C₅H₅N on bare W(110), coverage 0.88 × 10¹⁴ cm⁻², molecular state
functional: r2SCAN+rVV10
remark: this method missed its lab check
E_ads (negative for stable adsorption): -3.34 eV

one Re atom on suspended graphene with a hexa-vacancy comprising one hexagonal ring
functional: HSE06+rVV10 on r2SCAN+rVV10 geometries
remark: the same calculation in r2SCAN+rVV10 missed its lab check
most favorable site energy, adatom on the perfect sheet as reference: -8.23 eV

the reaction AlH3(N(CH3)3)* → AlH2(N(CH3)3)* + H* on Rh(111)
functional: RPBE//rev-vdW-DF2
remark: this method puts whole depositions too far uphill
surface reaction energy ΔE, each adsorbate in its own cell: -0.09 eV

fluorinated α-Al2O3(0001), with 15.3 F per nm², ligand transfer F* + Zn(CH3)2 → CH3* + ZnF(CH3), which hands CH3 to a top Al atom (originally bonded to 3 O and 3 F), 1.37 nm² cell
functional: r2SCAN+rVV10
remark: not checked against measurements; a surface atom is also pulled from its site
E(adsorbed products) − E(separated reactants): 1.15 eV

SiH4 adsorbed on bare Re(0001), coverage 0.95 per nm², intact
functional: rev-vdW-DF2
remark: the same calculation in r2SCAN+rVV10 missed its lab check; partly dissociated, with a bond stretched by over 18%
E_ads (negative for stable adsorption): -2.66 eV

OH-terminated amorphous InGaZnO₄ (6.9 OH nm⁻²), C atom (bonded to 3 H and Al; C-Al 2.00 Å; one of 2 alike) of intact adsorbed AlMe3, areal coverage of 0.86 per square nanometer
functional: r2SCAN ΔSCF on r2SCAN+rVV10 geometries
remark: its lab check passed, but had no case like this; one small patch, and a learned potential made the glass; the surface is metastable, as it has a lower form; at best metastable, as a reacted form is lower
carbon 1s ionisation energy referred to the adsorbate-free surface's vacuum level after calibration against a single measured line: 287.86 eV

reaction CCHC* → CHC* + C* on Ru(0001) precovered with 3.9 CN per nm², cell cross-section 1.02 nm^2
functional: RPBE//rev-vdW-DF2
reverse barrier referenced to the products adsorbed separately: 0.83 eV
TS energy shift, covered minus clean surface, gas-referenced: 0.77 eV

amorphous SiO2 with 4.1 OH per nm², tetrakis(ethylmethylamido)hafnium adsorbed, 1.45 nm² cell
functional: transition-state theory on rev-vdW-DF2//r2SCAN+rVV10
remark: not checked against measurements; one patch of a glass that a learned potential made; the slab has a lower form
activation energy of non-dissociative desorption at 250 °C (Arrhenius): 1.23 eV
log10 of the rate coefficient for molecular desorption in s⁻¹ at 150 °C: 7.2
log10 of the rate coefficient for molecular desorption in s⁻¹ at 250 °C: 10.0
log10 of the rate coefficient for molecular desorption in s⁻¹ at 350 °C: 11.9

the aqueous oxidation of the Si-Si bond of SiH(SiH3)2-SiH3 (a cluster model of silicon) by Cl2, 3 further explicit waters, etchant at 1 mol/L, one-step oxidation
functional: PBE0-D3(BJ)/SMD//B3LYP-D4
remark: this method missed its lab check
largest free energy barrier at 25 °C measured from the reactants or any preceding minimum: 77.7 kJ mol⁻¹
log10 of the pseudo-first-order Eyring rate constant per bond in s⁻¹ at 25 °C and 1 mol/L etchant: -0.8

gas-phase reaction Sb(nPr)3 → Sb(nPr)2 + nPr
functional: PBE0-D3(BJ)
interatomic distance from antimony to the carbon atom of the leaving ligand in the reactant: 2.172 Å
sum of Wiberg-Mayer bond orders to the leaving ligand: 0.93
relaxed stretching force constant of the bond being broken: 195 N/m
Q_Bader(L), L = leaving ligand, reactant geometry: -0.34 e
vertical bond dissociation energy, electronic energy only: 280 kJ mol⁻¹

β-Si₃N₄(0001) with 6.0 NH₂/nm² and 6.0 NH/nm², band of the bend of NH bonded to two Si (the higher in wavenumber of 2 such; 2 modes per cell) at the reacting site before the step N-H* + MoF6 → N-MoF5* + HF, supercell cross-section 1.5 nm²
functional: r2SCAN+rVV10
remark: such values missed their lab check in r2SCAN+rVV10
ω_harm (intensity-weighted mean): 1215 cm^-1
harmonic band position after H → D exchange: 1031 cm^-1

Al₂Ti (Cmmm), Ti interstitial, cell chosen so that a < b
functional: LAK + defect scattering theory
remark: not checked against measurements
isotropic average of the dilute-limit defect resistivity per at.%: 46.3 μΩ cm per at.%

amorphous In-Ga-Zn oxide (In:Ga:Zn = 5:1:6), O atom (bonded to 2 In and 2 Zn; 3.51 Å from the defect) at an O vacancy (charge +2; the missing O was bonded to 1 In and 3 Zn; nearest metals Zn at 2.0 Å, In at 2.3 Å, Zn at 2.4 Å, Zn at 2.5 Å and In at 3.6 Å)
functional: r²SCAN
remark: such values missed their lab check; a learned potential made the glass
¹⁷O quadrupole coupling C_Q (eQV_zz/h): 1.89 MHz
electric-field-gradient (EFG) asymmetry η: 0.55

dissociation of adsorbed TiHNF into adsorbed TiNF and H on the N/Ti-terminated TiN(100) surface
functional: rev-vdW-DF2
remark: this method missed its lab check
activation energy (Ea) relative to the adsorbed reactant state: 1.63 eV

iPrOH adsorbed on bare AlN(10-10), coverage 1.08 × 10¹⁴ cm⁻², molecular state
functional: r2SCAN+rVV10
remark: not checked against measurements; at best metastable, as a reacted form is lower in r2SCAN+rVV10
E_ads (negative for stable adsorption): -1.79 eV

AlN:Gd (16.7 cat%), layered hexagonal structure with the layers fixed flat, Al₄₀Gd₈N₄₈ SQS supercell, one configuration, coherent with wurtzite (0001) at -3% biaxial strain
functional: r²SCAN
remark: not checked against measurements
ΔE vs. wurtzite film: 539.1 meV per formula unit

amorphous In-Ga-Zn-O (In:Ga:Zn = 10:1:1), In atom (bonded to 5 O; 2.73 Å from the defect) at an O vacancy holding one H (charge +1; as H on metal; the missing O was bonded to 4 In; nearest metals In at 2.0 Å, In at 2.3 Å, In at 2.6 Å, In at 2.7 Å and Ga at 3.4 Å)
functional: r²SCAN
remark: not checked against measurements; a learned potential made the glass; without the cell's charged background, about 0.2 eV higher per unit of positive charge; with the core hole its sign may differ
In 1s binding energy shift in the initial-state approximation, relative to the In mean in the pristine film: 0.30 eV
defect-induced initial-state shift in the In 1s binding energy of the same atom: 0.25 eV

N vacancy near the interface of Si₃N₄ on the polar faces of Al₀.₂₅Ga₀.₇₅N, depth 3.3 Å in Al₀.₂₅Ga₀.₇₅N, interface 2 = N-polar (0001̄) Al₀.₂₅Ga₀.₇₅N meeting Si₃N₄, 1 Al + 3 Ga nearest neighbours
functional: HSE06
remark: one site in one model
spin-only total magnetic moment of the supercell, charge state +2: 1 μB
shortest Ga···Ga separation across the vacancy, charge state +2: 3.35 Å
largest local magnetic moment by Hirshfeld analysis, on Ga, charge state +2: 0.20 μB

bare RuAl(110), C atom (bonded to 3 H and Si; one of 3 alike) of intact adsorbed SiMe3(OMe), coverage 1.00 per nm²
functional: PBEsol ΔSCF on r2SCAN+rVV10 geometries
remark: its lab check passed, but had no case like this; at best metastable, as a reacted form is lower; the hole is probably overscreened in this small cell; a charge-transfer final state, so the main line may lie higher
C 1s XPS peak position on a Fermi-referenced binding-energy scale calibrated with one measured line: 285.22 eV

Si(111), with one H on each top Si atom, etch step (*Si)SiF3 + HF(g) → *SiH + SiF4(g) (HF breaking the last Si-Si back bond), 1.15 nm² cell
functional: r2SCAN+rVV10
remark: not checked against measurements
E_ads of the reactant prior to reaction (more negative = stronger binding): -0.23 eV
reaction energy ΔE = E(separated products) − E(separated reactants): -1.26 eV
E(adsorbed products) − E(separated reactants): -1.37 eV
E_des of the gaseous product: 0.10 eV

Ta substituting for Al at the Σ3 (112)[11̄0] symmetric tilt grain boundary in NiAl with the CsCl structure, segregation site: most compressed Al, boundary area per solute atom = 0.80 nm²
functional: r²SCAN
remark: not checked against measurements
impurity segregation energy with respect to a substitutional lattice site in bulk NiAl (negative if bound): -0.07 eV

freestanding Hf₀.₅Zr₀.₅O₂ membrane with (101) faces and 6 cation layers, derived from the tetragonal P42/nmc polymorph, indexed on a 3.6 × 3.6 × 5.2 Å cell, Hf and Zr in alternate planes, bare, doped with 1 Si for Hf per 45 Å² cell, dopants in the second cation layer
functional: LDA on r2SCAN+rVV10 geometries
remark: not checked against measurements
Si incorporation energy with uptake of α-cristobalite SiO2 and release of monoclinic HfO₂: 0.589 eV per Si
Δ(E_vac,near − E_vac,far) on doping (faces near to and far from the dopants): 0.15 eV

a single Ir adatom at an A step (with a square microfacet), with In in every second site of its edge, of Ir(111)
functional: transition-state theory on RPBE with r2SCAN+rVV10's prefactor
remark: the same calculation in r2SCAN+rVV10 missed its lab check on barriers; the adatom is metastable, as it's lower once it enters or rearranges the surface; the added element's arrangement is assumed; the prefactor is assumed, and may be tenfold off
per-path rate constant for interlayer exchange down the step at 25 °C: 1.3e+10 s⁻¹
per-path rate constant for interlayer exchange down the step at 100 °C: 3.6e+10 s⁻¹
per-path rate constant for interlayer exchange down the step at 250 °C: 1.2e+11 s⁻¹

short-circuited Mo(110)/Hf₀.₅Zr₀.₅O₂(001)/Mo(110) capacitor with a polar Pca2_1 film, 8 cation planes thick, ordered alloy, bcc Mo strained to fit the film, abrupt single-domain model, polarization counted from cubic fluorite, with Nb in place of all the outermost cations and 1/2 O added for each outermost cation at its top interface, polarized away from the top interface
functional: PBEsol with a finer k-mesh on r2SCAN+rVV10 geometries
remark: the same calculation in HSE06 missed its lab check
electron barrier Φe at the interface with negative bound polarization charge: 1.80 eV
electron injection barrier at the electrode to which the polarization points: 1.24 eV
hole Schottky barrier height with polarization pointing away from the interface: 2.24 eV
p-type SBH (polarization into the interface): 2.80 eV

fluorinated bixbyite In₂O₃(111) with 3.4 F/nm², reaction In* + 3 F* + C2H6(g) → In vacancy + InF2(C2H5)(g) + HF(g) at a top In atom (originally bonded to 3 O and 3 F), 1.78 nm^2 surface supercell
functional: HSE06-D3(BJ)//r2SCAN+rVV10
remark: r2SCAN+rVV10 missed its lab check on which materials etch
energy of the overall reaction per atom removed: 6.50 eV

CuCl₂(001) surface, reaction Cu* + 2 Cl* + DME(g) → Cu vacancy + CuCl2(DME)(g) (DME = 1,2-dimethoxyethane) at a top Cu atom (originally bonded to 4 Cl), 1.67 nm^2 surface supercell
functional: HSE06-D3(BJ)//r2SCAN+rVV10
remark: not checked against measurements; a lower magnetic state may exist; its electronic state is in doubt
energy of the overall reaction per atom removed: 2.57 eV

SiH₂SiH₂* decomposition to 2 SiH₂* over silicon-terminated TiSi(210) (axis convention b < c < a)
functional: RPBE//rev-vdW-DF2
remark: not checked against measurements
surface reaction energy ΔE, each adsorbate in its own cell: 0.41 eV

beta-Ga2O3 (C2/m), As on O's site, on the O site with 3 Ga neighbours at a mean 1.91 Å, net spin 1 μB at charge 0 and 0 μB at charge -1
functional: HISS
remark: one charge is never the lowest (negative U); the host also self-traps holes; such barriers missed their lab check, and real ones can be far lower
Marcus activation energy for hole capture by the defect in charge state -1: 1.24 eV

aqueous oxidation of the Ge-Ge bond of Ge(SiH3)2(OH)-GeH3 (a cluster model of SiGe) by peracetic acid, oxidation in a single elementary step, 1 molar etchant, 3 more waters included explicitly
functional: ωB97M-V/SMD//B3LYP-D4
remark: this method missed its lab check
E_elec(RC) rel. to isolated reactants: -42.6 kJ mol⁻¹
E_elec(PC) rel. to isolated reactants: -419.0 kJ mol⁻¹

NbC (Fm-3m), interstitial H, most stable site, H next to 1 C
functional: r²SCAN
closest H-C contact: 1.12 Å
distance between the H atom and the closest C site of the perfect lattice: 1.06 Å

monoclinic (P21/c) Hf0.5Zr0.5O2 with Er on 12.5% of the cation sites and compensating vacancies on 3.12% of the O sites, stress-free, one quasi-random Hf14Zr14Er4O62 cell
functional: r²SCAN
remark: not checked against measurements
one third of the trace of the optical dielectric tensor: 4.56

unimolecular decomposition Mo(O)H⁻ → H + MoO⁻ in vacuum
functional: ωB97M-V//ωB97X-D3(BJ)
remark: not checked against measurements; a ground state's spin is unsure
fragmentation energy at 0 K: 3.01 eV